Computed values

compound & case & functional & remark & result \\
\hline
Ti(N(CH$_{3}$)$_{2}$)2Cl$_{2}$ adsorbed on the Si/Ti termination of Ti$_{5}$Si$_{3}$(0001) & - & RPBE//rev-vdW-DF2 & the same calculation in rev-vdW-DF2 missed its lab check on binding energies & harmonic free energy of adsorption at 10 Pa (200 °C) 0.52 eV; harmonic free energy of adsorption at 10 Pa (300 °C) 0.86 eV; harmonic free energy of adsorption at 10 Pa (400 °C) 1.20 eV \\
(101) face of alpha-cristobalite SiO$_{2}$ carrying 4.9 hydroxyls per square nanometre as single silanols & Ga atom (in C4H11GaN2; bonded to 2 N, and to 2 O of the surface) of the adsorbed product of the step O-Ga(NMe2)2* + H → O-Ga(NMe2)(NMeCH2)* + H2 (earlier: Ga(NMe2)3 monomer binds at O-H and loses NMe2 as HNMe2), adsorbate coverage of 0.61 per nm² & HSE06 ΔSCF on r2SCAN+rVV10 geometries & not checked against measurements; the product may have lower forms & core-level Ga 2p3/2 binding-energy shift (relative to Ga bonded to 3 N in gaseous Ga(NMe2)3) 1.02 eV \\
amorphous oxide with a metal composition of In:Ga:Zn = 3:2:1 & Zn atom (neighbours O at 1.93, 1.97, 1.99 and 2.06 Å; nearest metal Ga at 3.10 Å), quenched sample no. 8, free of defects & r2SCAN ΔSCF & not checked against measurements; a learned potential made the glass & core-level Zn 2p binding-energy shift (relative to its element's mean in the defect-free film) 0.06 eV \\
amorphous In-Ga mixed oxide with a molar In-to-Ga ratio of 1:1 & Ga atom (neighbours O at 1.84, 1.85, 1.90 and 2.11 Å; H at 1.76 Å; nearest metal Ga at 2.88 Å; 1.76 Å from the defect) at interstitial H (charge -1; as H on metal; nearest metals Ga at 1.8 Å, In at 1.9 Å, In at 3.0 Å, In at 3.6 Å and In at 3.7 Å) & HSE06 ΔSCF on r2SCAN geometries & not checked against measurements; a learned potential made the glass; usually not the lowest form at this charge; includes a lasting rearrangement of the glass; without the cell's charged background, about 0.2 eV higher per unit of positive charge & core-level Ga 2p binding-energy shift (relative to its element's mean in the defect-free film) 0.16 eV \\
carbon solute at the Σ3[1$\bar{1}$0](111) symmetrical tilt grain boundary in body-centered cubic tantalum & area per solute atom of 0.76 nm² & r²SCAN & not checked against measurements; the host has moments that may be an artifact & free-surface segregation energy from an interstitial site in bulk Ta (negative if bound) (solute at its most stable site on either fracture surface) -0.09 eV \\
Cl/Mo(100) at a coverage of 20.2 atoms/nm² & recoil ejection of Cl from the surface, 5.484 eV primary knock-on atom Cl, 2.27 Å deeper than the outermost atom, 1 Cl–Mo bond to the slab, directed along the normal toward vacuum, 0.79 nm² cell, 0 K, one simulation & r2SCAN molecular dynamics & - & force pulling the Cl back (at 9.64 fs) 1.37 eV/Å; force pulling the Cl back (at 20.11 fs) 1.03 eV/Å; force pulling the Cl back (at 30.98 fs) 0.95 eV/Å; force pulling the Cl back (at 42.61 fs) 0.88 eV/Å; force pulling the Cl back (at 53.04 fs) 0.79 eV/Å; force pulling the Cl back (at 66.41 fs) 0.87 eV/Å \\
bare GaAs(110) & surface Ga atom (bonded to 3 As, and to O of the adsorbate; 0.5 Å below the adsorbate-free surface's top heavy atom) beside intact adsorbed H2O, coverage 0.74 per nm² & r2SCAN ΔSCF on r2SCAN+rVV10 geometries & its lab check passed, but had no case like this; its calibration, in a metal, may not carry over & core-level Ga 2p3/2 binding energy (from the vacuum level of the adsorbate-free surface, calibrated to one measured line) 1122.03 eV \\
hydroxylated ($\bar{1}$11) surface of monoclinic HfO$_{2}$ (2.3 terminal OH/nm², 2.3 bridging OH/nm², 2.3 H$_{2}$O/nm²) & surface Hf atom (bonded to 6 O, and to O of the adsorbate; 2.0 Å below the adsorbate-free surface's top heavy atom) beside intact adsorbed MeOH, adsorbate coverage of 0.76 per nm² & r2SCAN+rVV10 & - & shortest bond length Hf-O 2.03 Å; longest bond length Hf-O 2.26 Å; bond length Hf-O (to the adsorbate) 2.31 Å \\